Computed values

the aqueous cleavage of the Si-H bond of SiH3-H by HF with H3O⁺, 3 further explicit waters, etchant at 1 mol/L, its parts already together, direct path with no adduct by LC-ωPBE-D3(BJ)/SMD//B3LYP-D4 (remark: this method missed its lab check; the change with temperature is unreliable) -> log10 of the per-bond transition state theory rate in s⁻¹ at 80 °C with 1 M preformed etchant complex -2.9
oxidation of the germanium model compound GeH2(GeH3)–GeH3 at its Ge–Ge bond by the HO2⁻ anion in water, oxidation in a single elementary step, 1 molar etchant, 4 more waters included explicitly by PBE0-D3(BJ)/SMD//B3LYP-D4 (remark: this method missed its lab check; the change with temperature is unreliable; ωB97M-V's barriers for Ge and SiGe are far above those from measured etch rates) -> log10 of the reaction rate per bond in 1/s from the Eyring equation at 80 °C with 1 M etchant -5.0
the aqueous cleavage of the Zr-O bond of Zr(OH)3-OZr(OH)3 (a cluster model of ZrO2) by OH⁻, 1 further explicit water, etchant at 1 mol/L, hydrolysis by ωB97M-V/C-PCM//B3LYP-D4 (remark: this method missed its lab check; the change with temperature is unreliable; the metal has fewer neighbors than in many solids, so may react far more easily than its film; the metal may hold too few waters; with so few waters the barrier may be far off; ωB97M-V's barriers on metals are below measured ones; forms with a further bridge, which can be much lower, were left out) -> log10 of the reaction rate per bond in 1/s from the Eyring equation at 80 °C with 1 M etchant 1.9
Ge–Si bond cleavage in GeH(SiH3)2-SiH3 (a cluster model of SiGe) by HF together with H3O⁺ in aqueous solution, explicit solvation +3 H2O, 1 M etchant, components pre-bound, dissociative mechanism by PBE0-D3(BJ)/SMD//B3LYP-D4 (remark: this method missed its lab check; the change with temperature is unreliable; ωB97M-V's barriers for Ge and SiGe are far above those from measured etch rates) -> log10 of the per-bond transition state theory rate in s⁻¹ at 80 °C with 1 M preformed etchant complex -16.2